LaCuO3 (R-3c), Sn substituting for Cu, 1 in 8 by r²SCAN+SOC -> density of states within about 0.4 eV of the Fermi level 0.266 states/eV per atom
Mg4Pd2Sn5 (P2/m), Sb substituting for Sn (site 2 of 3), 1 in 15 by DFT (PBEsol) (remark: doubtful: the cells may differ in a second way, such as a distortion that only some of them made, so their differences needn't come from the stated change) -> density of states within about 0.4 eV of the Fermi level 0.411 states/eV per atom
CuNi2Ag3Al2 (Pmm2) by DFT (PBEsol) -> density of states within about 0.4 eV of the Fermi level 0.426 states/eV per atom, energy of mixing from Cu3Ag3Al2 and Ni3Ag3Al2 in the Pmm2 structure -7.876 meV/atom
NiSi (Pmmn) by HSE03 -> density of states within about 0.4 eV of the Fermi level 0.220 states/eV per atom
Co2ZrSi2 (I4/mmm), Pb substituting for Si, 1 in 10 by hybrid DFT (HSE06) -> density of states within about 0.4 eV of the Fermi level 0.313 states/eV per atom
Fe6InGaB (P-6) by DFT-LDA -> density of states within about 0.4 eV of the Fermi level 0.856 states/eV per atom, spin polarisation near the Fermi level -31.47 %, largest spin moment on one atom 2.187 μB, magnetocrystalline anisotropy (positive for an easy axis) -0.073 meV/atom, magnetocrystalline anisotropy per volume (positive for an easy axis) -1.024 MJ/m³, orbital moment of the most magnetic element 0.049 μB
Sc2ZrIr9 (P4/mmm), neutral Ir-on-Sc antisite, 24-atom cell by r²SCAN+D3(BJ)+SOC -> density of states within about 0.4 eV of the Fermi level 0.735 states/eV per atom
SnGe11 (R3) by BEEF-vdW -> density of states within about 0.4 eV of the Fermi level 0.060 states/eV per atom
Ca2HfIr3 (P63/mmc), neutral Hf-on-Ir antisite, 36-atom cell by DFT (PBEsol) -> density of states within about 0.4 eV of the Fermi level 0.641 states/eV per atom
Au2BiIn (Cm) by DFT (PBEsol) -> density of states within about 0.4 eV of the Fermi level 0.371 states/eV per atom
Mn4NbTi3 (Pmmm), vanadium on the Ti site (14-fold site), on 1 of 12 sublattice sites by OFR2 -> density of states within about 0.4 eV of the Fermi level 1.007 states/eV per atom
CMg2Sc6 (Fm-3m), N_i^{0}, supercell of 36 atoms by DFT (PBEsol) (remark: doubtful: the average over energy may be far from the value at the Fermi level itself, and can even change the other way) -> density of states within about 0.4 eV of the Fermi level 1.111 states/eV per atom
MgMn2Te4 (I41/amd), Mn_Mg^{0}, supercell of 28 atoms by DFT (r2SCAN) -> density of states within about 0.4 eV of the Fermi level 0.383 states/eV per atom, spin polarisation near the Fermi level 97.82 %, net spin moment of the cell 37 μB, largest spin moment on one atom 4.425 μB
Mo3S5Se3Ti (Cm), V_S^{0} (site 4 of 5), supercell of 24 atoms by r²SCAN+D3(BJ)-ATM -> density of states within about 0.4 eV of the Fermi level 0.331 states/eV per atom
AlHfPt5 (P4/mmm) by hybrid DFT (HSE06) -> density of states within about 0.4 eV of the Fermi level 0.241 states/eV per atom
Sr2Pt3AgSn4 (P-4m2), neutral Ag-on-Pt antisite (4-fold site), 30-atom cell by DFT (r2SCAN) -> density of states within about 0.4 eV of the Fermi level 0.409 states/eV per atom